HSE06 on r2SCAN geometries run on amorphous In-Ga-Zn oxide (In:Ga:Zn = 2:3:1), Ga atom (bonded to 4 O; to 5 O without the defect; 2.40 Å from the defect) at an O vacancy (charge +2; the missing O was bonded to 1 In and 2 Ga; nearest metals Ga at 2.4 Å, In at 2.5 Å, Ga at 3.4 Å, In at 3.4 Å and Ga at 3.4 Å) (remark: such values missed their lab check; a learned potential made the glass; includes a lasting rearrangement of the glass) finished: quadrupole interaction constant C_Q of the ⁷¹Ga nucleus = 21.4 MHz
r2SCAN run on amorphous Ga-Zn oxide (Ga:Zn = 5:1), Ga atom (bonded to 4 O; 3.65 Å from the defect) at interstitial H (charge +1; as a hydroxyl; nearest metals Ga at 2.3 Å, Zn at 2.3 Å, Ga at 2.7 Å, Ga at 3.0 Å and Ga at 3.6 Å) (remark: such values missed their lab check; a learned potential made the glass; the sign means little, as η is near 1) finished: quadrupole interaction constant C_Q of the ⁷¹Ga nucleus = 20.4 MHz, EFG asymmetry parameter η = 0.97
HSE06 on r2SCAN geometries run on amorphous ternary oxide containing gallium and zinc in a mole ratio of 2 to 1, Ga atom (bonded to 4 O; 3.92 Å from the defect) at interstitial H (charge +1; as a hydroxyl; nearest metals Ga at 2.3 Å, Ga at 2.4 Å, Ga at 2.6 Å, Ga at 3.3 Å and Ga at 3.3 Å) (remark: such values missed their lab check; a learned potential made the glass) finished: quadrupole interaction constant C_Q of the ⁷¹Ga nucleus = 19.5 MHz
LAK on r2SCAN geometries run on am-Ga2O3, Ga atom (bonded to 5 O; 3.42 Å from the defect) at interstitial H (charge -1; as a hydroxyl; nearest metals Ga at 2.4 Å, Ga at 2.4 Å, Ga at 2.9 Å, Ga at 3.3 Å and Ga at 3.4 Å) (remark: such values missed their lab check; a learned potential made the glass; metals trap two of the electrons; includes a lasting rearrangement of the glass; the sign means little, as η is near 1) finished: quadrupole interaction constant C_Q of the ⁷¹Ga nucleus = 17.6 MHz
r2SCAN run on amorphous In-Ga-Zn-O (In:Ga:Zn = 1:4:1), Ga atom (bonded to 4 O; 3.64 Å from the defect) at interstitial H (charge +1; as a hydroxyl; nearest metals Ga at 2.4 Å, Zn at 2.5 Å, In at 2.6 Å, In at 2.8 Å and Zn at 3.4 Å) (remark: such values missed their lab check; a learned potential made the glass) finished: quadrupole interaction constant C_Q of the ⁷¹Ga nucleus = 17.1 MHz, EFG asymmetry parameter η = 0.56
LAK on r2SCAN geometries run on amorphous ternary oxide containing indium and gallium in a mole ratio of 1 to 2, Ga atom (bonded to 4 O; to 5 O without the defect; 2.35 Å from the defect) at interstitial H (charge -1; as a hydroxyl; nearest metals Ga at 2.4 Å, Ga at 2.4 Å, Ga at 2.5 Å, Ga at 2.7 Å and In at 2.9 Å) (remark: such values missed their lab check; a learned potential made the glass; metals trap two of the electrons, and in HSE06 such forms are almost never as stable as charge +1; includes a lasting rearrangement of the glass) finished: quadrupole interaction constant C_Q of the ⁷¹Ga nucleus = -22.6 MHz
r2SCAN run on amorphous In-Ga-Zn-O (In:Ga:Zn = 3:2:1), Ga atom (bonded to 4 O; 3.14 Å from the defect) at an O vacancy holding two H (charge 0; as two H on metals; the missing O was bonded to 2 In and 1 Ga; nearest metals Ga at 2.0 Å, In at 2.0 Å, In at 2.2 Å, Ga at 3.2 Å and Ga at 3.4 Å) (remark: such values missed their lab check; a learned potential made the glass) finished: quadrupole interaction constant C_Q of the ⁷¹Ga nucleus = -21.3 MHz, EFG asymmetry parameter η = 0.30
HSE06 on r2SCAN geometries run on amorphous ternary oxide containing indium and gallium in a mole ratio of 1 to 5, Ga atom (bonded to 5 O at 1.88 to 2.14 Å), quenched, defect-free, sample ID 8 (remark: such values missed their lab check; a learned potential made the glass) finished: quadrupole interaction constant C_Q of the ⁷¹Ga nucleus = -15.9 MHz